Simulation summary

r²SCAN gives Ca4BiAsO (Cmcm) a hole mass (harmonic mean over directions) of 0.274 m_e and an energy of mixing from Ca4Bi2O and Ca4As2O in the I4/mmm structure of 18.87 meV/atom.
LDA predicts that Au_Pd in PtPd3Ga4 (#146) (1 out of 12) (remark: doubtful: it includes the strain energy of another functional's geometry) has a substitution energy of 0.81 eV.
GGA-PBEsol gives the (100) Cu7GaSi2 surface (#139) (4.0 Å thick film) (remark: doubtful) a work function of 4.62 eV.
Stillinger-Weber (force field) predicts that CdHg3Te4 (Amm2) has an energy of mixing from CdTe and HgTe in the P42/mnm structure of -0.343 meV/atom.
r²SCAN gives the (110) LaSc5Zn4 surface (#123) (4.7 Å thick film) a density of states within about 0.2 eV of the Fermi level of 1.268 states/eV per atom.
r²SCAN gives the (100) CaCo2Si2N surface (#139) (5.5 Å thick film) a calculated band gap of 0.00 eV.
HSE gives neutral V_Sn in Zr2InSn (#123) (32-atom supercell) a density of states within about 0.4 eV of the Fermi level of 0.468 states/eV per atom.
r²SCAN gives La4YSe5 (#87) a volume of 27.5 Å³ per atom.
GFN1-xTB (tight binding) gives Al_Mo in a sheet of NbMoS4 (doped with 25% aluminum, biaxially strained in-plane by +4%) a density of states within about 0.4 eV of the Fermi level of 0.874 states/eV per atom.
PET-OMat-S (machine-learned potential) gives neutral B_i in Ta2NbN3 (#194) (48-atom supercell, referenced to the pure elements) a formation energy of 2.82 eV.
r²SCAN gives PtZn3 (#12) a lattice constant a of 5.427 Å, a lattice constant b of 5.427 Å and a lattice constant c of 8.058 Å.
N12 predicts that VW4Si10 (Fmmm) has a density of states within about 0.4 eV of the Fermi level of 0.238 states/eV per atom.
HSE gives P_N (site 4 of 4) in Hf2Ti5N7 (#166) (14.3% P doping) a density of states within about 0.4 eV of the Fermi level of 0.347 states/eV per atom.
HSE gives Hg2NI (#194) a volume of 28.5 Å³ per atom.
r²SCAN gives the (110) surface of In8Sn (I4/mmm) (20.4 Å film) a work function of 4.05 eV.
GGA-PBEsol gives Y4SbP2Bi (#123) a density of states within about 0.4 eV of the Fermi level of 0.138 states/eV per atom and an energy of mixing from Y4Sb3Bi and Y4P3Bi in the Pm-3m structure of 48.77 meV/atom.
r²SCAN predicts that the (010) MnFe2Co8Ni surface (#35) (15.7 Å thick film) has a net magnetic moment of 2.01 μB per atom.
rVV10 predicts that Sn substituting for Ga in Sc2Ni4GaGe3 (P-4m2) (1 in 4) has a density of states within about 0.4 eV of the Fermi level of 0.620 states/eV per atom.
rev-vdW-DF2 predicts that the (11-20) Sc2InS surface (#160) (7.0 Å thick film) (remark: doubtful: it includes the strain energy of another functional's geometry) has a surface energy of 1.23 J/m².
r²SCAN predicts that Rb2SnZn2Te4 (#12) (remark: doubtful) has a mean electron effective mass of 0.38 electron masses.
HSE predicts that W2IrRh (#123) has a calculated band gap of 0.00 eV.
PBEsol+D3(BJ) gives neutral V_In (site 7 of 8) in In8N5As3 (#156) (48-atom supercell) (remark: doubtful) a density of states within about 0.4 eV of the Fermi level of 0.180 states/eV per atom.
GGA-PBEsol predicts that Mg2HfGeO6 (#146) has a formation energy of -2.72 eV per atom.
GGA-PBEsol gives In_Ti (6-fold site) in Ti2Ni (#227) (1 out of 16) a density of states within about 0.4 eV of the Fermi level of 1.387 states/eV per atom.
HSE gives As_Te (site 1 of 3) in MgTe (#160) (1 out of 21) a lattice constant a of 4.579 Å, a lattice constant c of 33.24 Å, a mean distance from the doped site to its 4 nearest neighbours of 2.695 Å and a change in volume per atom of -0.687 %.
r2SCAN+rVV10 predicts that the (100) TiVC surface (#119) (4.1 Å thick film) has a surface energy of 2.31 J/m².
HSE06+D3(BJ) predicts that neutral V_S (site 2 of 6) in TaWS3Se (#6) (24-atom supercell) has a density of states within about 0.4 eV of the Fermi level of 0.247 states/eV per atom.
r²SCAN gives the (001) Zr4Al surface (#87) (8.5 Å thick film) a calculated band gap of 0.00 eV.
r²SCAN gives the (100) InAl5As6 surface (#5) (18.3 Å thick film) a mean distance to the nearest neighbour of 2.458 Å, a distance between the film's outermost nuclei of 16.98 Å and a shortest distance between two atoms of 2.418 Å.
HSE gives the (10-10) Sr2CdO3 surface (#164) (9.2 Å thick film) a calculated smallest direct gap of 2.742 eV.
r²SCAN predicts that Na2SrCoO4 (#82) has a formation energy of -1.84 eV per atom.
MACE-MPA-0 (machine-learned potential) predicts that Zr3C2N (#164) has an elastic constant C44 of 188.6 GPa, a Poisson's ratio (Hill average) of 0.219, a longitudinal speed of sound in a polycrystal of 8.693 km/s, a transverse speed of sound in a polycrystal of 5.213 km/s and an elastic Debye temperature of 733.4 K.